TaAl3 in I4/mmm, (100) surface, D022 structure, 15.3 Å slab, relaxed in the 1×1 cell, cut between atomic planes 1.92 Å apart, with Ta and Al outermost on both sides, for the Ta atom 1.93 Å below the outermost atom
functional: DFT-r2SCAN
out-of-plane displacement Δz from the bulk site (positive outward): 0.00 Å
in-plane displacement from the bulk position: 0.00 Å
Bader charge: -1.45 e
nearest Ta–Al separation: 2.704 Å

NiSi2, B step (close-packed, with a triangular microfacet) on the (111) surface, fluorite structure, unreconstructed, terrace ending in a whole Si-Ni-Si layer, one layer high, from the vicinal (553) surface with terraces 14.3 Å wide, lowest-energy edge termination in PBEsol at midway chemical potentials, whose least coordinated atom is Ni with 6 neighbours, stoichiometric, mean over the Ni atoms with 7 neighbours within 2.80 Å
functional: DFT-PBEsol
displacement u$_⊥$ from the bulk lattice site (normal to the vicinal plane, positive outwards): -0.01 Å
average bond length change relative to bulk: -0.5 %
centre of the occupied d band (ε$_d$ − E$_F$): -3.31 eV